DFT results

RbScSeTe (space group P1); r2SCAN+D3(BJ)-ATM; hole effective mass (harmonic mean over directions): 0.388 m₀; ΔE_mix vs. R3̄m RbScTe₂ and R3̄m RbScSe₂: 17.72 meV/atom
RbNaMgSe2 (space group I-4m2); GGA-PBEsol; c13: 9.68 GPa; c33: 31.42 GPa; c44: 3.37 GPa; ν_VRH: 0.314
ordered Na₀.₈Li₀.₂I (space group R3̄m); r²SCAN; low-frequency dielectric constant: 9.9
YGaOSe2 (space group P4/nmm); DFT-LDA (remark: without LO-TO splitting); maximum zone-center phonon frequency (no LO-TO splitting): 527 cm⁻¹
ordered Zr₀.₅Ti₀.₅S₃ (space group Pm); r2SCAN+D3(BJ); unit-cell edge length a: 5.066 Å; b-axis lattice constant: 3.518 Å; c lattice constant: 8.893 Å; density ρ: 3.500 g/cm³; nearest-neighbor distance averaged over all atoms: 2.290 Å; cell angle beta (conventional cell): 97.25 °
Mg4SnZnO6 (space group C2/m); GGA-PBEsol (remark: without LO-TO splitting); maximum zone-center phonon frequency (no LO-TO splitting): 583 cm⁻¹
As₂BaLaNi₂ (space group P3̄m1); HSE; density of states within about 0.2 eV of the Fermi energy: 0.252 states/eV per atom
YSc2GaN4 (space group Cmmm), -2.4% biaxial strain in the (001) plane, other dimensions held; r²SCAN; lowest q = 0 optical phonon frequency ν_opt (minus sign if imaginary): 115.3 cm⁻¹
Au₄CaSrY₂Zn₄ (space group C2/m), +2.4% (001) biaxial strain; r2SCAN+D3(BJ)-ATM; energy difference ΔE with respect to the unstrained lattice: 8.021 meV/atom; half-trace of the in-plane stress tensor (compression negative): 2.367 GPa
ordered Sc₀.₅In₀.₅N (space group Pmmn); r²SCAN (remark: doubtful); CBM effective mass: 0.75 m₀
CHfV (space group Pmn2₁); PET-OMat-S (machine-learned potential); lowest q = 0 optical phonon frequency ν_opt (minus sign if imaginary): 80.08 cm⁻¹
LaBrI2 (space group P21/m); PET-OMat-S (machine-learned potential) (remark: without LO-TO splitting); maximum zone-center phonon frequency (no LO-TO splitting): 127 cm⁻¹
As₂CaO₈Pt (space group C2/m); r²SCAN (remark: doubtful: two programs disagree under PBEsol); CBM effective mass: 1.65 m₀
BiSbTe2I2 (space group Pm); MACE-MPA-0+D3(BJ) (machine-learned potential); lowest q = 0 optical phonon frequency ν_opt (minus sign if imaginary): 46.26 cm⁻¹
BeCuGaS3 (space group Cm); r2SCAN+SOC; E_f: -0.87 eV atom⁻¹
CrHf₂In (space group P4/mmm), +2.4% strain along the [100] axis, no transverse cell relaxation; rev-vdW-DF2; density of states within about 0.2 eV of the Fermi energy: 0.738 states/eV per atom; mean magnitude of the group velocity on the Fermi surface: 3.101 10⁵ m/s; energy difference ΔE with respect to the unstrained lattice: 6.563 meV/atom; uniaxial stress (tension positive): 4.607 GPa
AuCu₂Ir (space group R3m); r2SCAN+rVV10; mean atomic volume: 13.7 Å3/atom
As₂CdSn₂ (space group R3̄m), +4.5% [112̄0]/[11̄00] shear strain; r²SCAN; nearest-neighbor distance averaged over all atoms: 2.774 Å; shortest Sn–neighbor distance in the first coordination shell: 2.754 Å; d_max from Sn to its first coordination shell: 2.766 Å
B₂NNi₂Sr (space group I4/mmm); HSE; mean atomic volume: 11.2 Å3/atom
C₂GeZr (space group P3m1); GLLB-SC (remark: doubtful); CBM effective mass: 0.42 m₀
AlAsGaIn₂P₃ (space group Cm); GGA-PBEsol; mean atomic volume: 23.3 Å3/atom
Al₂B₂GaN₅ (space group I4̄m2); r²SCAN (remark: without LO-TO splitting); maximum zone-center phonon frequency (no LO-TO splitting): 1065 cm⁻¹
Cs2AgRhF6 (space group Fm-3m); SevenNet-0 (machine-learned potential); E_f: -2.00 eV atom⁻¹
AlGa₂PTe₃ (space group Cm); HSE; theoretical Eg^dir: 0.832 eV
Pt₃Ti₅ (space group Cmmm); PET-MAD-S 1.6 (machine-learned potential) (remark: without LO-TO splitting); maximum zone-center phonon frequency (no LO-TO splitting): 293 cm⁻¹
AgLiNaP (space group F4̄3m); GGA-PBEsol; arithmetic mean of the Voigt and Reuss shear moduli: 21.26 GPa; Young's modulus (Voigt–Reuss–Hill average): 56.72 GPa; c11: 76.76 GPa; c12: 47.11 GPa; c44: 27.07 GPa; ν_VRH: 0.334
CGeSn₆ (space group P3m1); HSE; mean atomic volume: 28.4 Å3/atom
NbS₃TeW (space group P3m1); r2SCAN+D3(BJ); mean atomic volume: 20.3 Å3/atom
Mo₄Rh (space group R3̄m); r²SCAN; density of states within about 0.2 eV of the Fermi energy: 1.007 states/eV per atom; orientationally averaged unscreened plasma frequency: 5.281 eV; unscreened plasma energy in the basal plane: 4.878 eV; product of resistivity and electron mean free path, averaged over directions: 8.319 10⁻¹⁶ Ω m²; basal-plane resistivity scaling figure of merit (ρ0λ): 9.570 10⁻¹⁶ Ω m²; ρλ along the c-axis: 6.594 10⁻¹⁶ Ω m²
Al4N3Sb (space group Pmm2); r²SCAN; density ρ: 4.204 g/cm³; nearest-neighbor distance averaged over all atoms: 2.012 Å; unit-cell edge length a: 3.173 Å; b-axis lattice constant: 7.201 Å; c lattice constant: 4.697 Å; avg. NN distance at the Sb site (4 neighbors): 2.641 Å
calcium cyanamide (space group R3̄m); r²SCAN; theoretical Eg^dir: 4.837 eV
AlCHf₂ (space group R3m); DFT-LDA; density of states within about 0.2 eV of the Fermi energy: 0.300 states/eV per atom; mean magnitude of the group velocity on the Fermi surface: 5.218 10⁵ m/s